DFT results

Within DD-r2SCAN, a W-for-Zr substitution in monoclinic zirconia (lowest-energy configuration for each charge state) (remark: the supercell may bias an open shell's anisotropy; not checked against measurements) is found to have a rate of change of formation energy with (001) in-plane biaxial tensile strain at charge 0 of 48 meV/% and a strain derivative of the defect formation energy under uniaxial tension along [100], charge state 0 of 8 meV/%.

A Mg-for-Ga substitution paired with the H interstitial in beta-gallium oxide [C2/m, #12] (lowest-energy configuration for each charge state) was studied in HSE06 (remark: the supercell may bias an open shell's anisotropy; not checked against measurements), where its rate of change of the formation energy with equibiaxial tensile strain in (001), charge +1, Fermi level at the top of the valence band equals -103 meV/% and its formation energy change per unit tensile strain under [100] uniaxial stress, q = +1, EF at the valence band maximum equals -40 meV/%.

Within HSE06, a Co-for-Hf substitution in baddeleyite-type hafnium oxide (lowest-energy configuration for each charge state) (remark: the supercell may bias an open shell's anisotropy; not checked against measurements) is found to have a rate of change of the formation energy with equibiaxial tensile strain in (001), charge -1, Fermi level at the top of the valence band of 59 meV/% and a formation energy change per unit tensile strain under [100] uniaxial stress, q = -1, EF at the valence band maximum of -11 meV/%.

Within DD-r2SCAN, the C interstitial in β-silicon nitride (lowest-energy configuration for each charge state) (remark: the supercell may bias an open shell's anisotropy; not checked against measurements) is found to have a rate of change of the formation energy with equibiaxial tensile strain in (001), charge -1, Fermi level at the top of the valence band of -36 meV/%, a minimum ∂E_form/∂ε over orientations, uniaxial tension along [100] with lateral relaxation, charge state -1, Fermi level at Ev of -48 meV/% and a max. dE_f/dε over orientations (uniaxial stress ∥ [100], tensile ε > 0, q = -1, EF = E_VBM) of 28 meV/%.